First-principles data

At the harmonic transition-state theory on r²SCAN+rVV10//rev-vdW-DF2 level, the reaction Ir(MeCp)(chd)* + H* → Ir(chd)* + MeCpH* on Ir(211) (MeCpH: 1-methylcyclopentadiene, chd: 1,3-cyclohexadiene) (remark: the same calculation in rev-vdW-DF2 missed its lab check on barriers; an adsorbate's ring lies on the surface, and has nearly left its metal; the saddle is only one stage's, and another may be higher; DFT didn't follow the whole path) shows a log10 of the forward rate coefficient in s⁻¹ per surface site at 200 °C, for unit coverages of the reactants of -12.1, a log10 of the forward rate coefficient in s⁻¹ per surface site at 300 °C, for unit coverages of the reactants of -7.7 and a log10 of the forward rate coefficient in s⁻¹ per surface site at 400 °C, for unit coverages of the reactants of -4.7.
At the optB88-vdW//rev-vdW-DF2 level, SiH3 adsorbed on Si-terminated tetragonal WSi2(112) precovered with 4.8 CH3 per nm² (1.24 nm² cell) (remark: the same calculation in rev-vdW-DF2 missed its lab check on clean surfaces) shows an energy of formation from SiH4(g) and H2(g) of -0.05 eV.
At the r2SCAN level, an In atom (bonded to 4 O; to 5 O without the defect; 2.34 Å from the defect) at an O vacancy (charge +2; the missing O was bonded to 4 In; nearest metals In at 2.0 Å, In at 2.2 Å, In at 2.3 Å, In at 2.3 Å and Ga at 3.4 Å) in amorphous In-Ga-Zn oxide (In:Ga:Zn = 10:1:1) (remark: such values missed their lab check, which had only other elements; a learned potential made the glass) shows a ¹¹⁵In quadrupole coupling C_Q (eQV_zz/h) of -347 MHz and a ηQ of 0.40.
At the r²SCAN+rVV10 level, the band of the rock of CH3 bonded to Si (2 modes per cell) at the reacting site after the step SiH3CH3(g) → SiH3* + CH3* (at the two atoms of one dimer (bare Si and bare Ge)) on otherwise hydrogen-saturated 2×1 silicon (001) surface (slab model with a cell area of 2.4 nm²) (remark: not checked against measurements; the product may have lower forms) shows an infrared intensity I⊥ (per cell, field perpendicular to the surface plane) of 0.2 km/mol.
According to HSE06 ΔSCF, an O atom (bonded to 1 O at 1.46 Å and 2 Hf at 2.19 to 2.32 Å; 2.7 Å from the defect's centre; 3.9 Å into the amorphous HfO2 from the interface) at interstitial O (charge 0; 2.8 Å into the amorphous HfO2 from the interface) in a stack of amorphous HfO2 on an amorphous In3GaZn2O8 substrate (remark: atoms' shifts narrowly missed their lab check; one small model of the interface; includes a wider rearrangement of the stack; atoms move off their sites) has an EB(O 1s, with defect) − EB(O 1s, same atom without defect) of 2.16 eV.
At the r²SCAN with HSE06 band edges level, indium-site chromium in ordered In0.25Al0.75P [P-43m] (ordered phase of the alloy) (remark: a charge may not be stable; this method missed its lab check) shows a q_min (lowest stable charge state) of -2 e.
At the TASK level, a C vacancy near the interface of SiO2 on the (11-20) face of 4H-SiC (d = 0.8 Å into 4H-SiC (interface 2), bonds to 1 O + 3 Si) (remark: one site in one model; shallow levels aren't counted; the defect moves or rebonds away from this site; includes a wider rearrangement of the stack) shows a thermodynamically stable charge state with the Fermi level at the 4H-SiC CBM of 0.00 e.
According to r²SCAN+rVV10 on rescaled r²SCAN geometries, H bound to the Mo vacancy in MoSi2 [I4/mmm] (remark: not checked against measurements) has a log10 of the vacancy concentration per host atom required to trap 50% of the H at 100 °C of -9.8, a log10 of the vacancy concentration per host atom required to trap 50% of the H at 400 °C of -5.7 and a log10 of the vacancy concentration per host atom required to trap 50% of the H at 800 °C of -3.8.